Computed values

crystal  space group  theory  first moment of the normalized cadmium partial phonon density of states [1/cm]  first moment of the normalized tin partial phonon density of states [1/cm]  first moment of the normalized arsenic partial phonon density of states [1/cm]  first moment of the normalized phosphorus partial phonon density of states [1/cm]
Cd2Sn2As3P  C2  r²SCAN+rVV10  99  134  170  280